Simulation summary

[HSE12s] Sc3Pd7 in C2/m, (100) surface, 14.1 Å film: work function Φ = 3.67 eV
[DFT (PBEsol)] BaPtPdAl₂ in #67, (110) facet, 4.5 Å film: work function Φ = 2.48 eV
[HSE06 hybrid DFT] PdCu in #166, (11-20) facet, 9.4 Å film: work function Φ = 4.62 eV
[HSE06 hybrid DFT] Sc₂SbTe in #166, (11-20) facet, 4.1 Å film: work function Φ = 3.50 eV